Relaxed structures from a DFT study of HfCp(NMe2)3 adsorbed on bare GaAs(110)

They can include metastable forms and reference structures, such as a clean host or a free molecule. Learned potentials proposed many of the starting structures, and made any amorphous part.

A slab (As30C11Ga30H23HfN3), relaxed in r2SCAN+rVV10 with the first 24 atoms held:
98
Lattice="11.9803 0 0 0 11.2952 0 0 0 32" pbc="T T F"
As 1.997 1.584 5
As 5.99 1.583 5.001
As 9.984 1.584 5
As 1.997 7.231 5
As 5.99 7.231 5
As 9.984 7.231 5
Ga 0 0.397 5.671
Ga 3.993 0.396 5.671
Ga 7.987 0.396 5.671
Ga 0 6.044 5.671
Ga 3.993 6.044 5.671
Ga 7.987 6.044 5.671
Ga 1.996 2.787 7.159
Ga 5.99 2.787 7.159
Ga 9.984 2.787 7.159
As 0 4.211 7.239
As 3.993 4.21 7.239
As 7.987 4.21 7.239
Ga 1.997 8.434 7.158
Ga 5.99 8.434 7.159
Ga 9.984 8.434 7.158
As 0 9.858 7.238
As 3.994 9.858 7.238
As 7.987 9.858 7.238
Ga 0.002 0.013 9.22
Ga 3.984 0.021 9.215
Ga 7.981 0.033 9.208
As 5.98 1.448 9.225
As 1.985 1.458 9.249
As 9.991 1.452 9.242
Ga 3.986 5.628 9.242
Ga 7.995 5.626 9.235
As 5.994 7.049 9.215
As 9.994 7.049 9.203
As 1.99 7.056 9.225
Ga 0.005 5.598 9.3
As 3.978 4.192 11.25
As 7.996 4.186 11.237
Ga 6.002 8.43 11.248
Ga 9.96 8.446 11.212
As 4.006 9.83 11.159
As 11.974 9.836 11.183
As 7.978 9.87 11.161
Ga 5.987 2.784 11.307
Ga 10.032 2.801 11.331
Ga 1.997 8.435 11.264
Ga 1.951 2.797 11.351
As 11.975 4.295 11.397
Ga 4.051 0.325 12.739
Ga 7.956 6.062 12.74
Ga 0.015 0.338 12.774
Ga 7.997 0.361 12.764
Ga 3.986 6.054 12.778
Ga 11.911 6.03 13.227
As 2.051 1.449 13.444
As 5.98 7.248 13.419
As 2.035 7.289 13.416
As 9.863 7.353 13.357
As 6.005 1.546 13.455
As 9.997 1.514 13.459
H 0.219 3.318 14.468
H 1.716 4.242 14.591
H 11.712 9.001 14.619
H 10.101 4.285 14.842
C 0.751 4.064 15.068
N 11.944 5.308 15.141
H 4.034 5.503 15.49
C 10.592 4.917 15.593
C 11.924 8.936 15.675
H 9.967 5.794 15.763
H 2.018 9.699 15.813
H 4.482 7.961 15.874
H 0.91 3.628 16.063
C 1.141 9.316 16.313
H 2.759 4.73 16.45
H 10.659 4.334 16.516
C 3.514 5.52 16.464
H 10.03 8.091 16.475
Hf 0.922 6.789 16.61
N 2.936 6.822 16.745
C 11.034 8.443 16.662
C 3.983 7.816 16.842
H 4.253 5.24 17.227
H 3.59 8.775 17.172
H 4.75 7.498 17.561
C 0.999 9.061 17.696
C 11.687 8.529 17.914
N 0.522 5.602 18.227
H 10.415 5.951 18.184
H 1.748 9.217 18.458
H 2.508 5.158 18.776
C 11.177 5.484 18.809
H 10.892 4.431 18.944
H 11.28 8.231 18.868
C 1.492 5.027 19.142
H 1.311 3.952 19.287
H 11.135 5.959 19.802
H 1.429 5.5 20.134

A slab (As30C11Ga30H23HfN3), relaxed in r2SCAN+rVV10 with the first 24 atoms held:
98
Lattice="11.9803 0 0 0 11.2952 0 0 0 32" pbc="T T F"
As 1.997 1.584 5
As 5.99 1.583 5.001
As 9.984 1.584 5
As 1.997 7.231 5
As 5.99 7.231 5
As 9.984 7.231 5
Ga 0 0.397 5.671
Ga 3.993 0.396 5.671
Ga 7.987 0.396 5.671
Ga 0 6.044 5.671
Ga 3.993 6.044 5.671
Ga 7.987 6.044 5.671
Ga 1.996 2.787 7.159
Ga 5.99 2.787 7.159
Ga 9.984 2.787 7.159
As 0 4.211 7.239
As 3.993 4.21 7.239
As 7.987 4.21 7.239
Ga 1.997 8.434 7.158
Ga 5.99 8.434 7.159
Ga 9.984 8.434 7.158
As 0 9.858 7.238
As 3.994 9.858 7.238
As 7.987 9.858 7.238
As 2.003 1.408 9.225
As 5.979 1.401 9.205
As 9.978 1.401 9.214
Ga 0.008 5.67 9.215
Ga 3.991 5.66 9.221
Ga 7.991 5.68 9.209
As 2.007 7.106 9.249
As 5.982 7.1 9.243
As 9.992 7.096 9.225
Ga 0.006 11.275 9.242
Ga 7.977 11.273 9.235
Ga 3.988 11.245 9.301
Ga 6.011 2.795 11.217
Ga 9.968 2.783 11.245
As 3.998 4.188 11.183
As 7.992 4.222 11.162
As 11.965 4.181 11.158
As 7.976 9.835 11.238
Ga 1.995 2.788 11.263
Ga 5.939 8.45 11.331
Ga 9.985 8.433 11.307
As 0.015 9.841 11.252
Ga 2.041 8.444 11.351
As 3.997 9.943 11.4
Ga 8.014 0.415 12.742
Ga 11.92 5.97 12.738
Ga 0.005 0.41 12.778
Ga 3.976 5.984 12.773
Ga 7.975 6.009 12.764
Ga 4.057 0.383 13.234
As 1.957 1.647 13.416
As 9.99 1.603 13.416
As 6.106 1.704 13.366
As 1.939 7.094 13.443
As 5.974 7.162 13.459
As 9.967 7.194 13.455
H 3.77 8.96 14.465
H 2.269 9.88 14.575
H 4.271 3.343 14.669
H 5.862 9.933 14.853
C 3.23 9.703 15.061
N 4.014 10.949 15.146
H 11.915 11.165 15.447
C 5.364 10.559 15.604
C 4.048 3.267 15.722
H 5.986 0.142 15.781
H 1.979 4.045 15.85
H 11.473 2.328 15.863
H 3.062 9.263 16.053
C 2.847 3.648 16.353
H 1.196 10.375 16.412
C 0.443 11.168 16.427
H 5.926 2.393 16.529
H 5.295 9.971 16.523
Hf 3.038 1.118 16.62
N 1.024 1.168 16.732
C 4.923 2.751 16.71
C 11.964 2.168 16.833
H 0.381 3.12 17.177
H 11.674 10.881 17.178
H 11.188 1.846 17.541
C 2.974 3.373 17.734
C 4.258 2.825 17.957
H 5.489 0.224 18.224
N 3.397 11.204 18.232
H 2.218 3.526 18.491
H 1.396 10.793 18.749
C 4.71 11.056 18.831
H 4.653 2.51 18.91
H 4.976 9.997 18.957
C 2.403 10.642 19.129
H 2.563 9.564 19.271
H 4.746 0.223 19.831
H 2.46 11.109 20.124

A slab (As30C11Ga30H23HfN3), relaxed in r2SCAN+rVV10 with the first 24 atoms held:
98
Lattice="11.9803 0 0 0 11.2952 0 0 0 32" pbc="T T F"
As 1.997 1.584 5
As 5.99 1.583 5.001
As 9.984 1.584 5
As 1.997 7.231 5
As 5.99 7.231 5
As 9.984 7.231 5
Ga 0 0.397 5.671
Ga 3.993 0.396 5.671
Ga 7.987 0.396 5.671
Ga 0 6.044 5.671
Ga 3.993 6.044 5.671
Ga 7.987 6.044 5.671
Ga 1.996 2.787 7.159
Ga 5.99 2.787 7.159
Ga 9.984 2.787 7.159
As 0 4.211 7.239
As 3.993 4.21 7.239
As 7.987 4.21 7.239
Ga 1.997 8.434 7.158
Ga 5.99 8.434 7.159
Ga 9.984 8.434 7.158
As 0 9.858 7.238
As 3.994 9.858 7.238
As 7.987 9.858 7.238
As 2.003 1.418 9.24
As 5.978 1.406 9.205
As 9.977 1.409 9.216
Ga 0.011 5.664 9.219
Ga 3.989 5.657 9.223
Ga 7.99 5.675 9.207
As 2.007 7.102 9.246
As 5.983 7.093 9.239
As 9.99 7.085 9.218
Ga 0.005 11.283 9.236
Ga 7.977 11.278 9.233
Ga 3.986 11.25 9.298
Ga 6.013 2.799 11.218
As 4.002 4.2 11.198
As 7.991 4.231 11.17
As 11.968 4.194 11.178
As 0.001 9.817 11.219
As 7.975 9.838 11.232
Ga 1.999 2.802 11.291
Ga 9.968 2.794 11.251
Ga 2.04 8.442 11.344
Ga 5.948 8.44 11.324
Ga 9.972 8.422 11.292
As 4.005 9.923 11.379
Ga 8.018 0.417 12.741
Ga 11.941 0.374 12.738
Ga 11.925 5.999 12.748
Ga 3.979 5.998 12.796
Ga 7.972 6.02 12.774
Ga 4.083 0.342 13.205
As 1.947 1.541 13.382
As 9.994 1.607 13.415
As 6.106 1.698 13.359
As 1.946 7.127 13.451
As 5.976 7.184 13.469
As 9.963 7.212 13.455
H 4.168 3.408 14.367
H 2.232 9.988 14.648
H 3.672 8.982 14.758
H 5.841 9.96 14.974
N 4.013 11.037 15.142
C 3.157 9.836 15.207
H 0.445 10.908 15.249
H 1.716 4.003 15.294
C 3.866 3.435 15.403
C 5.342 10.653 15.662
H 5.974 0.238 15.79
C 2.578 3.758 15.894
H 11.132 0.568 15.989
H 2.909 9.564 16.241
C 0.054 11.275 16.201
H 5.742 2.865 16.445
Hf 2.959 1.276 16.463
C 4.698 3.138 16.507
H 5.234 10.156 16.629
H 11.731 10.393 16.785
N 1.047 0.754 16.913
C 2.611 3.656 17.297
C 3.917 3.264 17.68
H 11.664 1.943 18.022
H 1.78 3.832 17.962
N 3.714 0.306 18.11
C 0.49 1.212 18.176
H 5.597 1.264 18.229
H 2.063 10.315 18.361
H 0.069 0.371 18.744
H 4.253 3.106 18.692
C 4.989 0.538 18.764
H 1.257 1.671 18.803
H 3.63 9.586 18.755
C 3.038 10.513 18.8
H 5.574 10.904 18.828
H 4.853 0.896 19.797
H 2.899 10.748 19.867

A slab (As30C11Ga30H23HfN3), relaxed in r2SCAN+rVV10 with the first 24 atoms held:
98
Lattice="11.9803 0 0 0 11.2952 0 0 0 32" pbc="T T F"
As 1.997 1.584 5
As 5.99 1.583 5.001
As 9.984 1.584 5
As 1.997 7.231 5
As 5.99 7.231 5
As 9.984 7.231 5
Ga 0 0.397 5.671
Ga 3.993 0.396 5.671
Ga 7.987 0.396 5.671
Ga 0 6.044 5.671
Ga 3.993 6.044 5.671
Ga 7.987 6.044 5.671
Ga 1.996 2.787 7.159
Ga 5.99 2.787 7.159
Ga 9.984 2.787 7.159
As 0 4.211 7.239
As 3.993 4.21 7.239
As 7.987 4.21 7.239
Ga 1.997 8.434 7.158
Ga 5.99 8.434 7.159
Ga 9.984 8.434 7.158
As 0 9.858 7.238
As 3.994 9.858 7.238
As 7.987 9.858 7.238
As 1.993 1.4 9.217
As 5.999 1.404 9.22
As 9.977 1.4 9.204
Ga 0.007 5.676 9.211
Ga 4.003 5.669 9.216
Ga 7.987 5.664 9.217
As 2.005 7.095 9.226
As 6.003 7.106 9.248
As 9.98 7.101 9.245
Ga 4 11.275 9.239
Ga 11.974 11.27 9.239
Ga 7.987 11.245 9.301
Ga 10.005 2.791 11.217
As 0.012 4.213 11.164
As 3.986 4.179 11.159
As 7.997 4.186 11.172
As 4.009 9.831 11.241
Ga 1.992 2.779 11.254
Ga 5.997 2.785 11.254
Ga 1.996 8.43 11.308
Ga 6.044 8.445 11.349
Ga 9.94 8.449 11.336
As 11.972 9.843 11.252
As 7.999 9.944 11.401
Ga 3.942 5.967 12.738
Ga 0.024 0.424 12.767
Ga 3.991 0.403 12.752
Ga -0.001 6 12.763
Ga 7.98 5.973 12.768
Ga 8.05 0.375 13.248
As 2.018 1.601 13.432
As 5.948 1.625 13.395
As 10.091 1.718 13.376
As 5.943 7.092 13.432
As 9.978 7.149 13.46
As 1.988 7.188 13.455
H 7.91 8.962 14.357
H 7.79 3.654 14.591
H 6.342 9.751 14.551
H 9.919 10.046 14.851
C 7.323 9.62 15.006
H 5.468 4.247 15.159
N 8.002 10.919 15.169
H 4.455 10.481 15.492
C 9.381 10.618 15.618
H 8.691 2.583 15.662
C 7.954 3.404 15.653
H 9.931 0.238 15.831
H 3.777 1.733 15.982
H 7.199 9.093 15.959
H 8.445 4.259 16.14
C 5.741 4.079 16.213
N 6.722 3.03 16.314
C 4.679 11.041 16.388
H 9.364 10.002 16.521
Hf 6.846 1.043 16.607
H 6.133 5.029 16.6
C 4.3 1.076 16.661
H 4.835 3.829 16.762
C 5.374 10.539 17.519
H 5.772 9.542 17.627
N 8.304 1.053 18.029
C 4.765 1.402 17.957
H 8.652 3.123 18.142
H 8.116 10.272 18.372
C 5.418 0.268 18.492
H 4.662 2.356 18.451
H 10.035 2.114 18.61
C 8.94 2.202 18.644
H 9.704 10.941 18.755
C 8.626 11.15 18.778
H 5.884 0.205 19.462
H 8.655 2.293 19.704
H 8.334 11.247 19.835

A slab (As30C11Ga30H23HfN3), relaxed in r2SCAN+rVV10 with the first 24 atoms held:
98
Lattice="11.9803 0 0 0 11.2952 0 0 0 32" pbc="T T F"
As 1.997 1.584 5
As 5.99 1.583 5.001
As 9.984 1.584 5
As 1.997 7.231 5
As 5.99 7.231 5
As 9.984 7.231 5
Ga 0 0.397 5.671
Ga 3.993 0.396 5.671
Ga 7.987 0.396 5.671
Ga 0 6.044 5.671
Ga 3.993 6.044 5.671
Ga 7.987 6.044 5.671
Ga 1.996 2.787 7.159
Ga 5.99 2.787 7.159
Ga 9.984 2.787 7.159
As 0 4.211 7.239
As 3.993 4.21 7.239
As 7.987 4.21 7.239
Ga 1.997 8.434 7.158
Ga 5.99 8.434 7.159
Ga 9.984 8.434 7.158
As 0 9.858 7.238
As 3.994 9.858 7.238
As 7.987 9.858 7.238
As 1.996 1.427 9.227
As 5.99 1.43 9.236
As 9.985 1.425 9.225
Ga 3.995 5.645 9.232
Ga 7.986 5.641 9.234
Ga -0.001 5.655 9.227
As 1.999 7.082 9.232
As 5.991 7.079 9.229
As 9.98 7.083 9.234
Ga 0.001 11.288 9.234
Ga 3.995 11.29 9.235
Ga 7.985 11.29 9.238
As -0.001 4.216 11.211
As 3.998 4.2 11.218
As 7.988 4.19 11.219
As 0.001 9.86 11.236
As 3.997 9.862 11.23
As 7.986 9.87 11.238
Ga 1.992 2.793 11.286
Ga 5.989 2.764 11.322
Ga 9.993 2.78 11.288
Ga 2.002 8.438 11.304
Ga 5.996 8.44 11.293
Ga 9.977 8.443 11.304
Ga -0.001 0.409 12.793
Ga 3.988 0.363 12.849
Ga 0.003 6.041 12.782
Ga 3.989 6.032 12.779
Ga 8.002 6.028 12.771
Ga 7.982 0.347 12.892
As 1.991 1.607 13.44
As 9.99 1.601 13.446
As 6 7.205 13.432
As 5.982 1.583 13.487
As 1.999 7.224 13.462
As 9.986 7.225 13.46
H 3.778 10.115 14.619
H 7.919 10.498 14.673
H 6.871 9.312 15.469
H 3.398 0.197 15.694
C 7.733 9.955 15.652
C 3.466 10.407 15.656
H 4.459 7.972 15.755
H 8.633 9.337 15.784
H 2.452 9.993 15.762
H 8.905 1.057 16.127
H 4.289 2.129 16.203
N 4.381 9.895 16.632
C 4.261 8.445 16.725
N 7.517 10.869 16.725
C 8.693 0.385 16.971
H 6.766 2.628 17.045
H 3.245 8.152 17.027
H 9.583 11.049 17.113
C 4.663 1.933 17.198
H 4.971 8.044 17.448
C 5.973 2.211 17.647
Hf 5.739 10.957 17.75
H 8.572 0.995 17.867
H 2.908 1.045 18.246
C 3.937 1.372 18.276
H 8.189 9.333 18.928
C 6.061 1.823 19.003
N 6.135 9.612 19.22
C 4.801 1.302 19.394
H 6.934 1.898 19.636
H 7.352 7.938 19.633
C 7.4 9.037 19.621
H 4.104 9.619 19.776
H 4.955 8.114 20.127
C 5.063 9.208 20.107
H 4.551 0.919 20.372
H 7.692 9.357 20.633
H 5.232 9.54 21.143

A slab (As30C11Ga30H23HfN3), relaxed in r2SCAN+rVV10 with the first 24 atoms held:
98
Lattice="11.9803 0 0 0 11.2952 0 0 0 32" pbc="T T F"
As 1.997 1.584 5
As 5.99 1.583 5.001
As 9.984 1.584 5
As 1.997 7.231 5
As 5.99 7.231 5
As 9.984 7.231 5
Ga 0 0.397 5.671
Ga 3.993 0.396 5.671
Ga 7.987 0.396 5.671
Ga 0 6.044 5.671
Ga 3.993 6.044 5.671
Ga 7.987 6.044 5.671
Ga 1.996 2.787 7.159
Ga 5.99 2.787 7.159
Ga 9.984 2.787 7.159
As 0 4.211 7.239
As 3.993 4.21 7.239
As 7.987 4.21 7.239
Ga 1.997 8.434 7.158
Ga 5.99 8.434 7.159
Ga 9.984 8.434 7.158
As 0 9.858 7.238
As 3.994 9.858 7.238
As 7.987 9.858 7.238
As 2.003 1.409 9.225
As 5.979 1.401 9.203
As 9.979 1.403 9.215
Ga 0.008 5.67 9.215
Ga 3.991 5.661 9.22
Ga 7.991 5.68 9.209
As 2.007 7.106 9.249
As 5.982 7.1 9.242
As 9.992 7.095 9.224
Ga 0.006 11.276 9.241
Ga 7.978 11.274 9.234
Ga 3.987 11.246 9.3
Ga 6.012 2.797 11.213
Ga 9.969 2.785 11.247
As 4 4.192 11.185
As 7.993 4.226 11.164
As 11.965 4.186 11.16
As 0.014 9.838 11.247
As 7.977 9.832 11.233
Ga 1.995 2.794 11.261
Ga 5.94 8.449 11.33
Ga 9.985 8.43 11.305
Ga 2.041 8.444 11.35
As 3.997 9.941 11.398
Ga 8.016 0.41 12.736
Ga 11.923 5.976 12.74
Ga 0.001 0.407 12.773
Ga 3.979 5.989 12.778
Ga 7.974 6.013 12.767
Ga 4.056 0.382 13.227
As 1.954 1.64 13.406
As 9.989 1.6 13.415
As 6.109 1.698 13.356
As 1.942 7.101 13.447
As 5.974 7.169 13.462
As 9.967 7.197 13.456
H 4.249 3.395 14.543
H 3.734 8.984 14.525
H 2.243 9.921 14.607
H 5.836 9.945 14.892
C 3.202 9.749 15.099
N 3.999 10.988 15.151
H 11.895 11.269 15.494
C 4.042 3.353 15.601
C 5.343 10.595 15.625
H 1.976 4.138 15.734
H 5.973 0.175 15.783
H 11.475 2.437 15.848
H 3.027 9.34 16.103
C 2.85 3.756 16.237
H 5.93 2.501 16.408
H 1.198 10.496 16.443
C 0.445 11.29 16.462
Hf 3.044 1.232 16.575
C 4.93 2.866 16.592
H 5.262 10.034 16.559
N 1.033 1.295 16.727
C 11.976 2.3 16.816
H 0.4 3.259 17.13
H 11.695 11.017 17.236
H 11.208 1.998 17.54
C 2.996 3.523 17.624
C 4.283 2.98 17.846
N 3.433 0.074 18.218
H 5.523 0.4 18.18
H 2.252 3.701 18.386
H 4.69 2.693 18.802
H 1.441 10.955 18.77
C 4.753 11.246 18.808
H 5.026 10.193 18.962
C 2.454 10.812 19.135
H 2.62 9.735 19.283
H 4.796 0.441 19.794
H 2.524 11.287 20.126
